{"formula": "amorphous In2O3", "case": "O atom (bonded to 5 In; to 4 In without the defect; 3.66 Å from the defect) at interstitial H (charge +1; as a hydroxyl; nearest metals In at 2.5 Å, In at 2.6 Å, In at 2.7 Å, In at 2.7 Å and In at 2.7 Å)", "xc": "DFT-r2SCAN", "remark": "not checked against measurements; a learned potential made the glass; without the cell's charged background, about 0.2 eV higher per unit of positive charge; with the core hole its sign may differ", "initial-state O 1s core-level shift (CLS) from the mean O binding energy in the defect-free film [eV]": 0.18, "change in the atom's initial-state O 1s binding energy on introducing the defect [eV]": 0.08}
{"formula": "amorphous Ga2O3 (a-Ga2O3)", "case": "O atom (neighbours Ga at 1.84 Å (which has 4 O), Ga at 1.96 Å (5 O), Ga at 2.04 Å (4 O); 2.48 Å from the defect) at an O vacancy (charge 0; the missing O was bonded to 3 Ga; nearest metals Ga at 1.4 Å, Ga at 1.6 Å, Ga at 2.1 Å, Ga at 3.0 Å and Ga at 3.4 Å)", "xc": "DFT-r2SCAN", "remark": "not checked against measurements; a learned potential made the glass; with the core hole its sign may differ", "initial-state O 1s core-level shift (CLS) from the mean O binding energy in the defect-free film [eV]": 0.27, "change in the atom's initial-state O 1s binding energy on introducing the defect [eV]": 0.48}
{"formula": "amorphous InGaZnO4", "case": "O atom (bonded to 1 In and 3 Zn; 2.61 Å from the defect) at an O vacancy holding one H (charge -1; as H on metal; the missing O was bonded to 3 In; nearest metals In at 1.9 Å, In at 2.0 Å, In at 2.2 Å, Zn at 3.0 Å and In at 3.1 Å)", "xc": "DFT-r2SCAN", "remark": "not checked against measurements; a learned potential made the glass; it may ionize in a larger cell; metals trap two of the electrons, and in HSE06 such forms are almost never as stable as charge +1; without the cell's charged background, about 0.2 eV higher per unit of positive charge; with the core hole its sign may differ", "initial-state O 1s core-level shift (CLS) from the mean O binding energy in the defect-free film [eV]": 0.12, "change in the atom's initial-state O 1s binding energy on introducing the defect [eV]": -0.07}
{"formula": "amorphous In-Ga-Zn-O (In:Ga:Zn = 1:2:1)", "case": "O atom (bonded to 2 In and 1 Ga; 2.92 Å from the defect) at interstitial H (charge -1; as H on metal; nearest metals Ga at 1.6 Å, Ga at 2.4 Å, Ga at 2.7 Å, Ga at 2.8 Å and Zn at 3.4 Å)", "xc": "DFT-r2SCAN", "remark": "not checked against measurements; a learned potential made the glass; usually not the lowest form at this charge; without the cell's charged background, about 0.2 eV higher per unit of positive charge; with the core hole its sign may differ", "initial-state O 1s core-level shift (CLS) from the mean O binding energy in the defect-free film [eV]": -0.07, "change in the atom's initial-state O 1s binding energy on introducing the defect [eV]": -0.54}